1. otherwise Cl-covered Si(001) with a (2×1) reconstruction, reaction GeH3C4H9(g) → GeH2C4H9* + H* (dissociative adsorption) at the two atoms of one dimer (bare Si and bare Si), slab model with a 2.36 nm² lateral cell: r²SCAN+rVV10 (remark: not checked against measurements) adsorption energy before reaction (negative if bound) -1.07 eV, reaction energy (from the separated reactants to the product) -2.43 eV, reaction energy (from the separated reactants to the product, at the best site found) -2.83 eV
2. amorphous SiO2 with 4.1 OH per nm², etch step (*O)3SiF + PF5(g) → (*O)2SiF2 + *OPF4 (PF5 breaking the Si-O back bond), at the Si that starts bonded to F at 1.56, O at 1.61, O at 1.62 and O at 1.63 Å, whose 1.61 Å bond breaks, 1.45 nm² cell: HSE06-D3(BJ)//r²SCAN+rVV10 with a ωB97M-V cluster correction (remark: not checked against measurements; one patch of a glass that a learned potential made; one site of one small amorphous model; the surface is metastable, as it has a lower form) adsorption energy before reaction (negative if bound) -0.70 eV, reaction energy (from the separated reactants to the product) -0.14 eV